Simulation summary

hydroxylated anatase TiO2(001), with 4.7 terminal OH per nm², surface Ti atom (bonded to 6 O; 1.5 Å below the adsorbate-free surface's top heavy atom) beside the adsorbed product of the step O-Ti(OMe)3* + H2O → O-Ti(OH)(OMe)2* + MeOH (earlier: Ti(OMe)4 monomer binds at O-H and loses OMe as MeOH), coverage 0.78 per nm²
functional: r2SCAN on r2SCAN+rVV10 geometries
remark: the real surface's full reconstruction is left out; the product may have lower forms
ground-state QTAIM charge of Ti: 2.32 e
atoms-in-molecules (AIM) charge on Ti with the core vacancy present and its charge counted: 2.12 e